KNa₂AsO₄ (space group No. 121), (100) face, 8.6 Å thick by r²SCAN → electron affinity 2.68 eV
BAs (space group Fmm2), sheet, 2 layers by DFT-LDA (remark: doubtful: the cell's symmetry or starting geometry may have kept it from a lower structure) → electron affinity 4.47 eV
Mg₂Si (magnesium silicide), slab cut parallel to the (111) plane, thickness ≈ 15 Å by HSE06@PBE → electron affinity 2.62 eV
ordered GaTe₀.₅S₀.₅, two-dimensional (2D) nanosheet by r²SCAN → electron affinity 3.92 eV